Computed values

rs-SrO, stress-free, space group Fm-3m; r2SCAN+rVV10 (remark: not checked against measurements); share of O in the valence band edge 0.95; share of Sr in the valence band edge 0.05; share of Sr in the conduction band edge 0.98
amorphous phase of W80P20, melt-quenched; DFT-PBEsol (remark: a learned potential made the glass); shortest distance from P to the nearest P 2.39 Å; shortest distance from P to the nearest W 2.28 Å; shortest distance from W to the nearest W 2.49 Å